Computed values

Q: What does r²SCAN with HSE06 band edges give for PtAl2 on In2AsP(001) (remark: this method failed its lab check)?
A: The electron barrier is 0.09 eV and the hole barrier is 0.66 eV.

Task: estimate the r²SCAN+rVV10 with HSE06 band edges result for the cubic DyH2(111)/trigonal Ge2Sb2Te5(0001) interface (remark: this method failed a lab check: a barrier's change between two metals on one substrate; 4f levels left out).
Answer: electron barrier -0.14 eV and hole barrier 0.47 eV

Task: estimate the r²SCAN+rVV10 with HSE06 band edges result for Ni(001) in contact with SnO2(110) (rutile type).
Answer: electron barrier -0.02 eV

Q: What does r²SCAN with HSE06 band edges give for the HfSn/c-BN(001) contact (remark: this method failed its lab check)?
A: The electron barrier is 2.54 eV and the hole barrier is 3.24 eV.